Computed values

Pd2GeSi [P21/m]
functional: PBE
formation energy: -0.49 eV per atom

TiGeSiO$_{6}$ [P2, #3]
functional: PBEsol
formation energy: -2.52 eV per atom

Zr$_{4}$GeO$_{10}$ [R$\bar{3}$m, #166]
functional: PBEsol
formation energy: -2.98 eV per atom

Ga4Al2P5Sb [Pm]
functional: PET-MAD-S 1.6 (machine-learned potential)
formation energy: -0.47 eV per atom

BaSrPb$_{2}$O$_{6}$ [P4/mmm, #123]
functional: SevenNet-0 (machine-learned potential)
formation energy: -1.69 eV per atom

Ba3ZrHf2O9 [P4/mmm]
functional: PBEsol
formation energy: -3.44 eV per atom

Lu$_{3}$V$_{8}$Ru$_{3}$Ga [Pm$\bar{3}$m, #221]
functional: PBE
formation energy: 0.16 eV per atom

SnGeTiSiO8 [Imm2]
functional: PBE
remark: doubtful: it includes the strain energy of another functional's geometry
formation energy: -2.04 eV per atom

NbSi6C7 [R3m]
functional: SevenNet-0 (machine-learned potential)
formation energy: -0.22 eV per atom

Ga2ScBN4 [Cm]
functional: PBE
remark: doubtful: it includes the strain energy of another functional's geometry
formation energy: -0.51 eV per atom

TaAl [R-3m]
functional: PET-OMAD-S (machine-learned potential)
formation energy: -0.09 eV per atom
measured: TaAl (phase not stated): formation enthalpy -0.416 eV/atom (298 K)

GePb$_{2}$C$_{2}$Sn [Imm2, #44]
functional: WC
remark: doubtful: it includes the strain energy of another functional's geometry
formation energy: 1.03 eV per atom

Ti2CrCN2 [P3m1]
functional: PBE
formation energy: -1.08 eV per atom

La2YLuO6 [Pm]
functional: MACE-MPA-0 (machine-learned potential)
formation energy: -3.62 eV per atom

WSTe [P$\bar{6}$m2, #187]
functional: LDA
formation energy: -0.50 eV per atom

NiMo [Pm$\bar{3}$m, #221]
functional: MACE-MPA-0 (machine-learned potential)
formation energy: 0.29 eV per atom